Calculated properties

RhCl(CO)2 on Si-precovered Rh(111) (9.9 Si/nm²), periodic surface cell of 1.01 square nanometres / rev-vdW-DF2 (remark: this method missed its lab check on clean surfaces; a pose with a barely broken bond is lower; an adsorbed state may be short-lived; it may split as it lands) / adsorption energy (negative if bound) -3.01 eV / change in adsorption energy from the clean surface (positive if weaker) 0.56 eV
reaction Ti(CH3CH(CH2)CH3)(N(CH3)2)2Cl* → Ti(N(CH3)2)2Cl* + CH3CH(CH2)CH3* on Al-terminated Al3Ti(110) / r2SCAN+rVV10//rev-vdW-DF2 (remark: this method puts whole depositions too far uphill) / reaction energy (each species adsorbed separately) -0.35 eV
dissociative electron attachment to gas-phase CH2F2 yielding F⁻ and CH2F / PBE0-D3(BJ)//ωB97X-D3(BJ) (remark: not checked against measurements) / thermochemical threshold energy at 0 K 1.75 eV
transition state of the gas-phase ligand exchange Pt(MeCp)(CH3)3 + Al(CH3)2Cl → Pt(MeCp)(CH3)2Cl + Al(CH3)3, elementary reaction 2 of 2 in the spin-singlet route / ωB97X-D3(BJ) / magnitude of the imaginary frequency 87 cm-1 / total Hirshfeld charge on the first reactant's atoms 0.26 e
self-trapped holes (a peroxide at charge +2) in amorphous In-Zn oxide (In:Zn = 2:1), mean over sites at the top of the valence band, Fermi level at the conduction band minimum, against the perfect film / HISS (remark: a learned potential made the glass; not checked against measurements, and a related check on crystals missed) / formation energy (charge +2) 3.11 eV
Sn–O bond cleavage in Sn(OH)3-OSn(OH)3 (a cluster model of SnO2) by Cl⁻ in aqueous solution, microsolvated by 3 extra waters, 1 mol/L etchant, metal binds the entering ligand first / r2SCAN-D4/SMD//B3LYP-D4 (remark: this method missed its lab check; the change with temperature is unreliable; the metal has fewer neighbors than in many solids, so may react far more easily than its film; the metal may hold too few waters; ωB97M-V's barriers on metals are below measured ones; forms with a further bridge, which can be much lower, were left out) / log10 of the Eyring rate per bond in s⁻¹ (80 °C, 1 mol/L of etchant) 5.9
CdCu2 Laves phase (P63/mmc, #194) / r2SCAN meta-GGA (remark: not checked against measurements) / ballistic conductance per area (across the (0001) plane) 0.700 ×10¹⁵ S/m² / ballistic conductance per area (across the (10-10) plane) 0.803 ×10¹⁵ S/m² / ballistic conductance per area (across the (11-20) plane) 0.830 ×10¹⁵ S/m² / ballistic conductance per area (across the (10-11) plane) 0.793 ×10¹⁵ S/m² / ballistic conductance per area (mean over all planes) 0.790 ×10¹⁵ S/m²
GaN, Cr_Ga center, charge-state-specific ground-state geometry / r2SCAN meta-GGA (remark: not checked against measurements) / relaxation volume (charge 0) 1.2 Å³ / slope of the formation energy with tensile biaxial strain in the (001) plane (charge 0) -61 meV/% / slope of the formation energy with tensile strain under uniaxial stress along [100] (charge 0, minimum over orientations) -53 meV/% / slope of the formation energy with tensile strain under uniaxial stress along [100] (charge 0, maximum over orientations) -4 meV/%
NCO⁻ + NbF4 fragmentation channel in DEA to gaseous NbF4(NCO) / r2SCAN-D4//ωB97X-D3(BJ) (remark: not checked against measurements) / thermochemical threshold energy at 0 K 0.63 eV
beta-Ga2O3, Sn_Ga center, q = +1, 6-fold coordinated Ga site, host Ga–O bond lengths 1.94–2.07 Å / r2SCAN meta-GGA / Bader charge of O (mean over 3 atoms 2.0 Å from the defect's centre) -1.29 e / Bader charge of O (mean over 3 atoms 2.1 Å from the defect's centre) -1.31 e / Bader charge of Ga (mean over 2 atoms 3.1 Å from the defect's centre) 2.00 e / Bader charge of Ga (mean over 2 atoms 3.2 Å from the defect's centre) 2.00 e / Bader charge of Ga (mean over 4 atoms 3.4 Å from the defect's centre) 1.92 e / Bader charge of O (one atom 3.4 Å from the defect's centre) -1.30 e
bare Ru(0001) versus amorphous SiO2 with 4.1 OH per nm², initial uptake of AlCl3 after the inhibitor (dimethylamino)trimethylsilane (100 Pa; a full layer wherever it stays), precursor at 10 Pa / transition-state theory on optB88-vdW//r2SCAN+rVV10 (no better than guessing on published processes) (remark: r2SCAN+rVV10 missed its lab check on sticking probabilities; first steps on ideal surfaces, not a film's selectivity; one patch of a glass that a learned potential made; the limits are for a further step that takes 1 s or no time; the reference surface relaxed to a lower form; the slab has a lower form; this approach missed its lab check on selectivity; uptake on Ru(0001) is rough; uptake on SiO2 may be too high) / lower limit of log10 of the uptake rate on Ru(0001) over that on SiO2 (150 °C) 3.3 / lower limit of log10 of the uptake rate on Ru(0001) over that on SiO2 (250 °C) 3.0 / upper limit of log10 of the uptake rate on Ru(0001) over that on SiO2 (150 °C) 8.3 / upper limit of log10 of the uptake rate on Ru(0001) over that on SiO2 (250 °C) 7.7
4H-SiC (P63mc, #186), Co_i center, N↑ − N↓ equivalent to 2 μB at q = +1 and 1 μB at q = 0, higher-lying local minimum at q = +1 / HSE06 hybrid DFT (remark: one charge is never the lowest (negative U); such barriers missed their lab check, and real ones can be far lower) / Marcus capture barrier (electron capture at charge +1) 0.71 eV / Marcus capture barrier (hole capture at charge 0) 0.63 eV
SiH2Cl2 on TiN(111) terminated by a complete O layer in the following N positions, with H on one third of the O, molecularly adsorbed at 1.08 per nm² / r2SCAN+rVV10 (remark: not checked against measurements; an idealized termination) / adsorption energy (negative if bound) -0.47 eV
adlayer of TiCp on Si-terminated C54-TiSi2(111), periodic surface cell of 1.82 square nanometres / rev-vdW-DF2 (remark: the surface itself rearranges; a forced packing, past saturation; the program warned about an electronic state) / work function (5.0 per nm²) 3.44 eV / mean Bader charge per adsorbate (5.0 per nm²) 0.52 e
theta-Al2O3, N_O center, charge +2, spin 1/2, on the O site with 3 Al at a mean 1.83 Å, about C1 symmetry, nucleus: Al with 4 O at 1.72 to 1.85 Å, 2.7 Å from the atom with the most spin / r2SCAN on HSE06 geometries (remark: the isotropic part lacks core polarization) / isotropic ²⁷Al hyperfine coupling a -4.60 MHz / axial ²⁷Al hyperfine coupling b (A∥ = a + 2b) 0.96 MHz
the reaction Ni(CH2CHCH2)(Cp)* → Ni(Cp)* + CH2CHCH2* on Si-terminated NiSi2(111) / harmonic transition-state theory on r2SCAN+rVV10//rev-vdW-DF2 (remark: the same calculation in rev-vdW-DF2 missed its lab check on barriers; DFT didn't follow the whole path) / log10 of the forward rate constant in s⁻¹ (200 °C) 9.5 / log10 of the forward rate constant in s⁻¹ (300 °C) 10.3 / log10 of the forward rate constant in s⁻¹ (400 °C) 10.8 / log10 of the backward rate constant in s⁻¹ (300 °C, per site at unit coverages) 0.0 / log10 of the reaction probability per collision from the gas (300 °C) 0.0